DFT results

Formula & Space group & Case & Functional & Remark & Result \\
\hline
NdPbGe (150) surface & Cmcm & - & r2SCAN & - & WF 3.60 eV \\
PaNF & R-3m & - & r2SCAN & - & magnetic moment per atom 0.00 μB/atom \\
Cs2ScHfO3N & P21/m & - & r2SCAN+rVV10 & - & bulk modulus K 60 GPa \\
As3Se4 (11-2) surface & C2/m & - & r2SCAN+D4 & - & WF 4.63 eV \\
Ca4TlN & Cmcm & - & r2SCAN+rVV10 & - & ρ 4.00 g/cm³; decomposition energy (negative if stable) 13 meV/atom; cohesive energy of the solid 3.36 eV per atom; DOS(EF) 0.38 per eV per atom \\
Ca2Bi3SbO12 & P312 & - & HSEsol & - & magnetic moment per atom 0.00 μB/atom \\
niningerite (MgS) & - & - & HSEsol & - & magnetic moment per atom 0.00 μB/atom \\
In5Al7N7 (100) surface & Cm & - & r2SCAN & on the first side of (100), next to In & dissociative adsorption barrier of gas-phase H2 (r2SCAN) 1.5 eV; dissociative chemisorption energy of H2 with fragments on neighbouring sites at the r²SCAN level 1.26 eV; r2SCAN saddle-point energy for H2 dissociation 1.50 eV \\
BaIrZn & P4/nmm & - & r2SCAN & - & magnetic moment per atom 0.00 μB/atom \\
ZnGa2O4 spinel (310) surface & - & - & r2SCAN & may be polar & surface formation energy 1.60 J/m^2 \\
Pt2Hf5N4 & R-3m & - & r2SCAN & - & calculated band gap 0.00 eV \\
Ni(IO3)2 & P3 & - & r2SCAN+U & - & bulk modulus K 39 GPa \\
Pd2RhSbTe2 (013) surface & Pnma & - & r2SCAN & perhaps lowered by a distortion & surface formation energy 0.54 J/m^2 \\
Cu3Ta6WO19 & P63/m & - & r2SCAN & - & formation enthalpy -2.55 eV per atom \\
RaAcS2 & I41/amd & (105) surface & r2SCAN & - & surface formation energy 0.66 J/m^2 \\
CaMgInSiSb & P3m1 & - & r2SCANh & - & mean atomic volume 26.2 Å^3/atom \\